Simulation summary

- wurtzite aluminum nitride [P6₃mc], lithium dopant on an aluminum site (LiAl), total magnetic moment 2 μB for q = 0 and 1 μB for q = -1: HISS (remark: such values missed their lab check) emission bandwidth at 0 K for electron capture by a center of charge 0 0.60 eV
- zinc-blende GaAs [F-43m], O on As's site next to a vacancy of Ga, net spin 2 μB at charge 0 and 1 μB at charge -1: HISS (remark: such values missed their lab check) FWHM at 0 K of the luminescence from hole capture by a centre of charge -1 0.10 eV
- hexagonal lanthanum oxide, carbon dopant on an oxygen site (CO), total magnetic moment 2 μB for q = 0 and 1 μB for q = -1: r²SCAN (remark: the host also self-traps holes; such values missed their lab check) FWHM at 0 K of the luminescence from hole capture by a centre of charge -1 0.40 eV
- β-gallium oxide [C2/m], gold dopant on a gallium site (AuGa), Ga site with 6 O ligands, mean bond length 2.00 Å, net spin moment 0 μB when the charge is +2 and 1 μB when it is +1: r²SCAN (remark: such values missed their lab check) emission bandwidth at 0 K for electron capture by a center of charge +2 0.52 eV